Q: What does r²SCAN+U give for UCaCsBr6 [P-31c]?
A: The net magnetic moment is 0.3 μB/atom.